| Compound | Space group | Case | Theory | Remark | Result |
|---|---|---|---|---|---|
| MgZnHg$_4$Se$_4$Te$_2$ | Cm, monoclinic | under 4 GPa | r²SCAN | - | frequency of the lowest Γ-point optical mode (negative values denote imaginary frequencies) 11.14 cm⁻¹ |
| TiCuAl$_2$ | Fm-3m, cubic | - | N12 | - | cell volume per atom 14.6 Å3/atom |
| 2H-tungsten diselenide | - | sheared by +3% between the [11-20] and [0001] axes | rVV10 | - | frequency of the lowest Γ-point optical mode (negative values denote imaginary frequencies) 19.19 cm⁻¹ |
| Ru$_2$CO | I4$_1$/amd, tetragonal | - | SevenNet-0 (machine-learned potential) | without LO-TO splitting | highest-frequency Γ mode without LO–TO splitting 450 cm⁻¹ |